First-principles data

According to r2SCAN, self-trapped holes (a peroxide at charge +2) in amorphous In-Ga oxide (In:Ga = 1:5) (charge +2, as a peroxide ion, with O bonded to Ga at 1.98 Å, Ga at 2.06 Å, and O bonded to Ga at 1.95 Å, In at 2.23 Å, Ga at 2.29 Å) (remark: a learned potential made the glass; the holes would rather be in the valence band) has a distance between the two bonded oxygen atoms of 1.496 Å, a highest harmonic frequency from a partial Hessian of the defect atoms only of 851 cm^-1 and an average Bader charge of those O atoms of -0.71 e.

At the r2SCAN level, an interstitial O2 molecule in amorphous InGaZnO4 (cooled at 270 K/ps) (charge -2, as a peroxide ion, with O bonded to In at 2.05 Å, and O bonded to In at 2.17 Å, Ga at 2.17 Å) (remark: a learned potential made the glass; in a larger cell the conduction band may take its electrons) shows a distance between the two bonded oxygen atoms of 1.474 Å, a highest harmonic frequency from a partial Hessian of the defect atoms only of 897 cm^-1 and an average Bader charge of those O atoms of -0.70 e.

At the r2SCAN level, amorphous indium gallium oxide (In:Ga = 2:1 in atomic ratio) with interstitial oxygen (charge 0, as a peroxide ion, with O bonded to Ga at 2.07 Å, In at 2.31 Å, In at 2.55 Å, and O bonded to In at 2.14 Å, In at 2.19 Å) (remark: a learned potential made the glass) shows a distance between the two bonded oxygen atoms of 1.463 Å, a highest harmonic frequency from a partial Hessian of the defect atoms only of 908 cm^-1 and an average Bader charge of those O atoms of -0.70 e.

At the r2SCAN level, O interstitial in amorphous In-Ga-Zn-O (In:Ga:Zn = 2:1:1) (charge 0, as a peroxide ion, with O bonded to In at 2.19 Å, In at 2.19 Å, and O bonded to Zn at 1.94 Å, Zn at 2.04 Å) (remark: a learned potential made the glass) shows a distance between the two bonded oxygen atoms of 1.478 Å, a highest harmonic frequency from a partial Hessian of the defect atoms only of 892 cm^-1 and an average Bader charge of those O atoms of -0.71 e.